Within optB88-vdW//rev-vdW-DF2, scission of surface-bound CHNC into surface-bound CH and CN on Ru(10-11) (remark: the same calculation in rev-vdW-DF2 missed its lab check) is found to have an activation barrier from the adsorbed reactant of 0.32 eV.

the reaction cyclo[C(CH3)CH2CHCHCHCH]* → PhMe* + H* on Mo(110) was studied in r²SCAN+rVV10//rev-vdW-DF2 (remark: the same calculation in rev-vdW-DF2 missed its lab check), where its activation barrier from the adsorbed reactant equals 0.08 eV.

the surface reaction MoO2Cl2_ad → MoO2Cl_ad + Cl_ad on Si-terminated MoSi2(112) (tetragonal phase) in the presence of 12.1 coadsorbed O per nm² (periodic surface cell of 1.24 square nanometres) was studied in rev-vdW-DF2 (remark: this method missed its lab check on clean surfaces' barriers; the surface itself rearranges; an adsorbed state may be short-lived; it may split as it lands; the layer has a lower arrangement that the search missed; the saddle has no imaginary mode on a rigid slab; the layer rearranges into a higher form than its reference, and a lower one may exist; may include a further rebuilding of the surface; DFT didn't follow the whole path), where its activation barrier from the adsorbed reactant equals 2.52 eV.

the reaction RhHCl2* → RhCl2* + H* on Rh(111) was studied in RPBE//rev-vdW-DF2, where its activation barrier from the adsorbed reactant equals 0.02 eV.

Within optB88-vdW//rev-vdW-DF2, the dissociation of adsorbed Ti(NH)Br into adsorbed TiNBr and H on the N/Ti-terminated TiN(100) surface (remark: the same calculation in rev-vdW-DF2 missed its lab check; the barrier may be too low, as DFT didn't follow the whole path) is found to have an activation barrier from the adsorbed reactant of 0.95 eV.

cyclo[CCHCHCHCHCH]* → cyclo[CCCHCHCHCH]* + H* on Ir(211) was studied in r²SCAN+rVV10//rev-vdW-DF2 (remark: the same calculation in rev-vdW-DF2 missed its lab check), where its activation barrier from the adsorbed reactant equals 1.05 eV.

Within rev-vdW-DF2, the reaction CHNH2* → NH2* + CH* on Al-terminated Al3Ti(110) (remark: this method missed its lab check) is found to have an activation barrier from the adsorbed reactant of 0.57 eV.

Within r²SCAN+rVV10//rev-vdW-DF2, SiH2I* → SiH2* + I* on C49 TiSi2(021) (Si-terminated, a < c < b setting) (remark: the same calculation in rev-vdW-DF2 missed its lab check) is found to have an activation barrier from the adsorbed reactant of 0.40 eV.